MgZrRhIn (F-43m), (110) surface, 9.3 Å film
functional: sX-LDA
calculated electronic band gap: 0.00 eV

(010) double perovskite Ca2AlNbO6 surface, film 5.4 angstroms in thickness
functional: HSE06
calculated electronic band gap: 4.67 eV

RuRh (P-3m1)
functional: r2SCAN+SOC
calculated electronic band gap: 0.00 eV

(001) ScMnGe surface (P4/nmm), film 20.2 angstroms in thickness
functional: HSE06
calculated electronic band gap: 0.00 eV

VMo2CrN4 (P3m1)
functional: LDA
calculated electronic band gap: 0.00 eV

TaMo2Se6 (Cm)
functional: vdW-DF2
calculated electronic band gap: 0.00 eV

(110) Co2PtNi2 surface (I4/mmm), film 3.6 angstroms in thickness
functional: HSE03
calculated electronic band gap: 0.00 eV

Ni6Ge2Si (P-62m)
functional: HSE06
calculated electronic band gap: 0.00 eV